DFT results

Compound & Space group & Case & Functional & Lowest ω_opt(Γ) (< 0 if imaginary) [cm⁻¹] \\
\hline
CaCdZnSb2 & P3m1 & - & PET-MAD-S 1.6 (machine-learned potential) & 50.45 \\
TiCoCuAl & P4mm & - & PBEsol & 147.8 \\
TaNbC2 & P-6m2 & - & PET-OMat-S (machine-learned potential) & 123.9 \\
InGaSb2 & P3m1 & - & PBEsol & 30.99 \\
Ca2Ge2Se3Te3 & Cm & - & PET-OMAD-S (machine-learned potential) & -44.80 \\
Hf3ZrSSe7 & Cm & - & PET-MAD-S 1.6+D3(BJ) (machine-learned potential) & 55.52 \\
CaMgGe2Si2 & R3m & - & PET-OMat-S (machine-learned potential) & 86.88 \\
FeCoSi4 & R-3m & - & MACE-MPA-0 (machine-learned potential) & 91.95 \\
Pd2Ni3 & C2/m & - & EAM (force field) & 104.6 \\
Fe2CoPd & P4/mmm & - & SevenNet-0 (machine-learned potential) & 100.4 \\
BN & Fmm2 & freestanding sheet, 4 layers thick & rev-vdW-DF2 & -36.39 \\
Fe3Ni2 & C2/m & - & EAM (force field) & 93.90 \\